Simulation summary

| Formula | Case | Functional | Remark | ¹⁷O quadrupolar coupling constant C_Q [MHz] |
|---|---|---|---|---|
| low-density amorphous structure of InGaZnO4 at 5.53 grams per cubic centimetre | O atom (bonded to 1 In and 2 Zn at 1.85 to 2.03 Å), defect-free, quenched sample 4 | LAK on r2SCAN geometries | such values missed their lab check; a learned potential made the glass | 4.40 |